Calculated properties

Compound & Case & Theory & Remark & H₂O uptake energy of the bare film, normalised to the number of charge pairs placed on its faces (negative if favourable) [eV] \\
\hline
polar o-phase (Pca21) Hf₀.₅Zr₀.₅O₂ (001) film with 6 layers of metal ions and vacuum on both sides & polar axis along c, alternating Hf/Zr layers, 2 OH⁻ added to the positive face and 2 H⁺ to the negative face per 1×2 cell (53 Å²) & HSE06 on r²SCAN+rVV10 geometries & not checked against measurements; rough, as the bare film leaves this phase & -0.626 \\